DFT results

methylated amorphous SiO₂ with 2.8 × 10¹⁴ Si-CH₃/cm² and 1.4 × 10¹⁴ OH/cm² (SiOCH model), reaction Ru(dmbd)(CO)3 → Ru(dmbd)(CO)2* + CO (Ru(dmbd)(CO)3 = tricarbonyl(2,3-dimethylbutadiene)ruthenium) at a full inhibitor layer of acetic acid (bound by AcOH + OH* → C2H3O2* + H2O; 0.7 per nm²), slab cell with a surface area of 1.45 nm²
functional: r2SCAN+rVV10
remark: an unconfirmed saddle; one patch of a glass that a learned potential made; the slab may have a lower form
Bader charge of the reacting O atom at the transition state: -1.67 e
Bader charge of the reacting Ru atom at the transition state: 0.85 e
Bader charge of the reacting C atom at the transition state: 1.13 e

hydroxyl-covered wurtzite-type ZnO(0001) bearing 5.6 bridge-bonded OH groups per square nanometer, surface Zn atom (bonded to 3 O, and to C of the adsorbate; 1.1 Å below the adsorbate-free surface's top heavy atom) beside reacted GaMe3 (split into C2H6Ga (on O) and CH3 (on Zn)), adsorption density 0.92 nm⁻²
functional: HSE06 ΔSCF on r2SCAN+rVV10 geometries
remark: its lab check passed, but had no case like this; the slab has an unscreened polarization field; the slab's own field lowers the top's lines by roughly 0.2 eV against the substrate's; other products may be lower
Zn 2p3/2 CLS relative to the substrate component: -0.32 eV

amorphous In-Ga-Zn oxide (In:Ga:Zn = 2:2:1), O atom (bonded to 1 In and 2 Ga; 2.83 Å from the defect) at interstitial H (charge -1; as a hydroxyl; nearest metals Zn at 2.2 Å, In at 2.5 Å, In at 2.6 Å, Ga at 2.7 Å and Zn at 2.7 Å)
functional: HSE06 on r2SCAN geometries
remark: such values missed their lab check; a learned potential made the glass; metals trap two of the electrons, and in HSE06 such forms are almost never as stable as charge +1; includes a lasting rearrangement of the glass
¹⁷O quadrupole coupling constant (C_Q): 6.51 MHz

intermediate formed when TaF₅ undergoes gas-phase ligand exchange with Al(C₂H₅)₃ to yield Ta(C₂H₅)F₄ and Al(C₂H₅)₂F, in the singlet state, with the new bonds and those yet to be cleaved
functional: r2SCAN-D4//ωB97X-D3(BJ)
remark: not checked against measurements
H_rel (298 K, separated reactants as zero): -111.6 kJ/mol